r2SCAN+D4 predicts that LuBiAlTe3 (P-3m1) has a modulus of elasticity in shear of 13 GPa and an elastic modulus of 32 GPa.

G₀W₀@r2SCAN gives Pd2InSn (Fm-3m) a G0W0 quasiparticle lifetime of electrons 2 eV above the Fermi level of 13.0 fs, an electron inelastic mean free path λ at 2 eV in the G0W0 approximation of 14.0 nm, an electron inelastic mean free path λ at 5 eV in the G0W0 approximation of 3.7 nm, a G0W0 hole lifetime at 2 eV of 13.7 fs and an inelastic mean free path (IMFP) of 2 eV holes from G₀W₀ of 6.4 nm.

HSE06 predicts that Ba4In2Se5Te2 (P4/mbm) has a computed bandgap energy of 2.66 eV.

r2SCAN gives the (110) surface of Ca3YO4 (Pm-3m) a surface formation energy of 1.02 J m⁻².